First-principles data

| Formula | Symmetry | Method | Net moment [μB/atom] |
|---|---|---|---|
| trigonal B3P3N8 | No. 159 | HSE06 | 0.00 |
| monoclinic ZrBr4 | No. 13 | r²SCAN+rVV10 | 0.00 |
| tetragonal ZnRh2SiS6 | No. 141 | r²SCAN+rVV10 | 0.00 |
| CoCu2GeAs3 | P4/nmm | r²SCAN+rVV10 | 0.00 |